Simulation summary

[r²SCAN+rVV10] H-covered Si(001)-2×1, band of the Si-B stretch of BH2 bonded to two Si (mixed with the wag of BH2 bonded to two Si; motion of the slab's own bonds; the higher in wavenumber of 2 such; one mode per cell) at the reacting site after the step BH3(g) + H* → BH2* + H2(g) (at a surface Si atom), 2.4 nm² cell (remark: not checked against measurements; this method's intensities are noisy on Si and Ge, and weak ones by twofold or more; the product may have lower forms): IR intensity per cell with the field normal to the surface = 0.4 km/mol